formula & system & theory & remark & shortest nonbonded distance from adsorbate P to surface H [Å] & largest change in P-H bond length on adsorption [Å] \\
\hline
PH3 adsorbed on Si0.5Ge0.5(100)-(2×1), with one H on each dimer atom & coverage 0.82 per nm², intact & r2SCAN+rVV10 & one random arrangement of the alloy & 2.94 & -0.002 \\